Computed values

According to GGA-PBE, the (11-20) surface of BaPbSSe (R3m) (6.8 Å film) has an average nearest-neighbor distance ⟨d<sub>NN</sub>⟩ of 2.809 Å, a slab thickness d between the centres of the outermost atoms of 4.749 Å and a min. internuclear distance of 2.681 Å. At the r²SCAN level, the (11-20) surface of Mg2Hg2S3Se (R3m) (6.3 Å film) shows an average nearest-neighbor distance ⟨d<sub>NN</sub>⟩ of 2.436 Å, a slab thickness d between the centres of the outermost atoms of 4.519 Å and a min. internuclear distance of 2.383 Å. According to GGA-PBEsol, rutile CrO<sub>2</sub> (100) (6.6-Å-thick slab) has an average nearest-neighbor distance ⟨d<sub>NN</sub>⟩ of 1.820 Å, a slab thickness d between the centres of the outermost atoms of 6.155 Å and a min. internuclear distance of 1.780 Å. According to GGA-PBEsol, intermetallic Ta<sub>2</sub>WRu (110) (P4/mmm, No. 123) (9.0-Å-thick slab) has an average nearest-neighbor distance ⟨d<sub>NN</sub>⟩ of 2.660 Å, a slab thickness d between the centres of the outermost atoms of 6.668 Å and a min. internuclear distance of 2.573 Å. At the GGA-PBEsol level, the (11-20) surface of GaAlPSb (R3m) (4.1 Å film) shows an average nearest-neighbor distance ⟨d<sub>NN</sub>⟩ of 2.382 Å, a slab thickness d between the centres of the outermost atoms of 3.001 Å and a min. internuclear distance of 2.290 Å. According to GGA-PBEsol, rocksalt NbC (001) (Fm-3m, No. 225) (8.9-Å-thick slab) has an average nearest-neighbor distance ⟨d<sub>NN</sub>⟩ of 2.128 Å, a slab thickness d between the centres of the outermost atoms of 6.733 Å and a min. internuclear distance of 2.038 Å. According to GGA-PBEsol, A-type Sc<sub>2</sub>O<sub>3</sub> (0001) (22.2-Å-thick slab) has an average nearest-neighbor distance ⟨d<sub>NN</sub>⟩ of 2.096 Å, a slab thickness d between the centres of the outermost atoms of 20.68 Å and a min. internuclear distance of 2.020 Å. At the rVV10 level, a 2D sheet of GeBi<sub>2</sub>Te<sub>4</sub> (R-3m, No. 166) (2-layer) shows an average nearest-neighbor distance ⟨d<sub>NN</sub>⟩ of 3.084 Å, a thickness d from the bottommost to the topmost atom of 25.20 Å and an average layer spacing d<sub>avg</sub> of 14.03 Å. At the GGA-PBE level, CuAl2-type CrSb<sub>2</sub> (101) (10.8-Å-thick slab) shows an average nearest-neighbor distance ⟨d<sub>NN</sub>⟩ of 2.753 Å, a slab thickness d between the centres of the outermost atoms of 9.262 Å and a min. internuclear distance of 2.713 Å. At the PBE+D3(BJ) level, a 2D sheet of C<sub>2</sub>As<sub>2</sub>Te (P-3m1, No. 164) (2-layer) shows an average nearest-neighbor distance ⟨d<sub>NN</sub>⟩ of 2.070 Å, a thickness d from the bottommost to the topmost atom of 15.64 Å and an average layer spacing d<sub>avg</sub> of 9.160 Å. According to GGA-PBE, a (100) slab of sodium tungsten molybdenum oxide (Na<sub>3</sub>WMo<sub>2</sub>O<sub>6</sub>) (C2/m, No. 12) (15.2-Å-thick slab) has an average nearest-neighbor distance ⟨d<sub>NN</sub>⟩ of 2.112 Å, a slab thickness d between the centres of the outermost atoms of 13.97 Å and a min. internuclear distance of 1.778 Å. According to GGA-PBE, PdSeS (100) (Pca2<sub>1</sub>, No. 29) (8.8-Å-thick slab) has an average nearest-neighbor distance ⟨d<sub>NN</sub>⟩ of 2.285 Å, a slab thickness d between the centres of the outermost atoms of 7.557 Å and a min. internuclear distance of 2.231 Å. At the GGA-PBE level, the (11-20) surface of CuPt-ordered Ga2PAs (R3m) (8.0 Å film) shows an average nearest-neighbor distance ⟨d<sub>NN</sub>⟩ of 2.390 Å, a slab thickness d between the centres of the outermost atoms of 6.657 Å and a min. internuclear distance of 2.353 Å. At the GGA-PBE level, a (100) slab of tungsten manganese arsenide (WMnAs) (P4/nmm, No. 129) (7.5-Å-thick slab) (remark: doubtful) shows an average nearest-neighbor distance ⟨d<sub>NN</sub>⟩ of 2.475 Å, a slab thickness d between the centres of the outermost atoms of 6.082 Å and a min. internuclear distance of 2.401 Å. According to GGA-PBE, Si<sub>4</sub>C<sub>3</sub>Ge (010) (Cm, No. 8) (8.1-Å-thick slab) has an average nearest-neighbor distance ⟨d<sub>NN</sub>⟩ of 1.924 Å, a slab thickness d between the centres of the outermost atoms of 8.283 Å and a min. internuclear distance of 1.786 Å. At the GGA-PBE level, monoclinic Li<sub>2</sub>CO<sub>3</sub> (001) (5.8-Å-thick slab) shows an average nearest-neighbor distance ⟨d<sub>NN</sub>⟩ of 1.492 Å, a slab thickness d between the centres of the outermost atoms of 3.338 Å and a min. internuclear distance of 1.289 Å. At the GGA-PBE level, ordered W<sub>0.5</sub>Mo<sub>0.5</sub>Ge<sub>0.5</sub>Si<sub>1.5</sub> (110) (P4mm, No. 99) (4.6-Å-thick slab) shows an average nearest-neighbor distance ⟨d<sub>NN</sub>⟩ of 2.553 Å, a slab thickness d between the centres of the outermost atoms of 2.699 Å and a min. internuclear distance of 2.495 Å. According to GGA-PBE, Si<sub>2</sub>CGe (11-20) (R3m, No. 160) (5.1-Å-thick slab) has an average nearest-neighbor distance ⟨d<sub>NN</sub>⟩ of 2.001 Å, a slab thickness d between the centres of the outermost atoms of 4.774 Å and a min. internuclear distance of 1.806 Å. At the PBE+D3(BJ) level, a 2D sheet of TaPtAs<sub>2</sub>Br<sub>2</sub> (Pm, No. 6) (number of layers: 1) shows an average nearest-neighbor distance ⟨d<sub>NN</sub>⟩ of 2.594 Å, a thickness d from the bottommost to the topmost atom of 4.369 Å, a lattice parameter a of 3.463 Å and a b-axis lattice constant of 5.796 Å. According to rev-vdW-DF2, a 2D sheet of tantalum tin selenide (TaSnSe<sub>4</sub>) (P2/m, No. 10) (2-layer) has an average nearest-neighbor distance ⟨d<sub>NN</sub>⟩ of 2.610 Å, a thickness d from the bottommost to the topmost atom of 9.206 Å and an average layer spacing d<sub>avg</sub> of 6.034 Å. At the GGA-PBE level, 2H delafossite GaCuO<sub>2</sub> (10-10) (7.9-Å-thick slab) shows an average nearest-neighbor distance ⟨d<sub>NN</sub>⟩ of 1.890 Å, a slab thickness d between the centres of the outermost atoms of 6.934 Å and a min. internuclear distance of 1.855 Å. At the rVV10 level, a 2D sheet of VCrP<sub>2</sub>Se<sub>8</sub> (C2, No. 5) (number of layers: 1) shows an average nearest-neighbor distance ⟨d<sub>NN</sub>⟩ of 2.310 Å, a thickness d from the bottommost to the topmost atom of 4.016 Å, a lattice parameter a of 7.657 Å and a b-axis lattice constant of 11.70 Å. According to GGA-PBE, intermetallic Rb<sub>3</sub>Bi (0001) (P6<sub>3</sub>/mmc, No. 194) (5.8-Å-thick slab) has an average nearest-neighbor distance ⟨d<sub>NN</sub>⟩ of 3.868 Å, a slab thickness d between the centres of the outermost atoms of 3.962 Å and a min. internuclear distance of 3.774 Å. At the GGA-PBE level, a (101) slab of copper oxide (CuO) (P4<sub>2</sub>/mmc, No. 131) (5.1-Å-thick slab) shows an average nearest-neighbor distance ⟨d<sub>NN</sub>⟩ of 1.859 Å, a slab thickness d between the centres of the outermost atoms of 3.591 Å and a min. internuclear distance of 1.833 Å. At the GGA-PBEsol level, fcc Al (001) (18.1-Å-thick slab) shows an average nearest-neighbor distance ⟨d<sub>NN</sub>⟩ of 2.814 Å, a slab thickness d between the centres of the outermost atoms of 15.81 Å and a min. internuclear distance of 2.805 Å. At the GGA-PBEsol level, ilmenite-type MgSnO<sub>3</sub> (0001) (18.8-Å-thick slab) shows an average nearest-neighbor distance ⟨d<sub>NN</sub>⟩ of 2.019 Å, a slab thickness d between the centres of the outermost atoms of 16.98 Å and a min. internuclear distance of 1.900 Å. According to GGA-PBEsol, B2 CoFe (110) (11.9-Å-thick slab) has an average nearest-neighbor distance ⟨d<sub>NN</sub>⟩ of 2.394 Å, a slab thickness d between the centres of the outermost atoms of 9.970 Å and a min. internuclear distance of 2.328 Å. According to GGA-PBEsol, the (110) surface of Fe3Sn (Fm-3m) (4.2 Å film) has an average nearest-neighbor distance ⟨d<sub>NN</sub>⟩ of 2.455 Å, a slab thickness d between the centres of the outermost atoms of 2.897 Å and a min. internuclear distance of 2.368 Å. According to GGA-PBEsol, intermetallic RhCuAl<sub>2</sub> (110) (P4/mmm, No. 123) (4.2-Å-thick slab) has an average nearest-neighbor distance ⟨d<sub>NN</sub>⟩ of 2.551 Å, a slab thickness d between the centres of the outermost atoms of 2.119 Å and a min. internuclear distance of 2.539 Å. According to PBE+D3(BJ), a sheet of Ga3TeSe2 (Cm) (1 layer) has an average nearest-neighbor distance ⟨d<sub>NN</sub>⟩ of 2.496 Å, a thickness d from the bottommost to the topmost atom of 5.230 Å, a lattice parameter a of 3.887 Å and a b-axis lattice constant of 20.08 Å. At the GGA-PBEsol level, ordered In<sub>0.75</sub>Ga<sub>0.25</sub>As (010) (Cm, No. 8) (8.5-Å-thick slab) shows an average nearest-neighbor distance ⟨d<sub>NN</sub>⟩ of 2.534 Å, a slab thickness d between the centres of the outermost atoms of 7.105 Å and a min. internuclear distance of 2.433 Å. At the GGA-PBEsol level, ordered Ge<sub>0.5</sub>Si<sub>0.5</sub>O<sub>2</sub> (110) (I4<sub>1</sub>md, No. 109) (4.3-Å-thick slab) shows an average nearest-neighbor distance ⟨d<sub>NN</sub>⟩ of 1.744 Å, a slab thickness d between the centres of the outermost atoms of 4.021 Å and a min. internuclear distance of 1.708 Å.